r2SCAN predicts that cubic SrTiO3 (Pm-3m) with Ge on 12.5% of the Ti sites (2.1×10²¹ cm⁻³) (periodic array of neutral dopants, at the undoped r2SCAN lattice, no spin-orbit coupling) (remark: not checked against measurements) has an impurity scattering potential for electrons (rms matrix element times cell volume) at q = 0.80 Å⁻¹ and 0.09 eV from the conduction band edge of 85 eV Å³.
LAK on r2SCAN geometries gives Zn2SnO4 (P4122) with In on 6.25% of the Zn sites (1.5×10²¹ cm⁻³) (periodic array of neutral dopants, site beside 6 O, at the undoped r2SCAN lattice, site symmetry 2, no spin-orbit coupling) (remark: not checked against measurements; another form is close in energy, and other methods may prefer it) an impurity scattering potential for electrons (rms matrix element times cell volume) at q = 0.81 Å⁻¹ and 1.69 eV from the conduction band edge of 36 eV Å³.
TASK on r2SCAN geometries gives MgZnO2 (Pmc2₁) containing 6.6×10²⁰ cm⁻³ Ce dopants on Mg sites (Ce occupancy of 3.12% of the Mg sites) (long-range-ordered alloy, regularly spaced neutral dopants, constrained to the pristine r2SCAN cell, no SO coupling) (remark: not checked against measurements) an impurity scattering potential for electrons (rms matrix element times cell volume) at q = 0.56 Å⁻¹ and 0.78 eV from the conduction band edge of 96 eV Å³.
HSE06 on r2SCAN geometries gives Lu-doped InGaZnO4 (R3m, 11.1% of Ga sites substituted, 1.4×10²¹ cm⁻³) (Ga and Zn on separate crystal planes, periodically arranged neutral dopants, cell fixed to the undoped r2SCAN one, spin-orbit interaction omitted) (remark: not checked against measurements) an impurity scattering potential for electrons (rms matrix element times cell volume) at q = 0.73 Å⁻¹ and 1.51 eV from the conduction band edge of 46 eV Å³.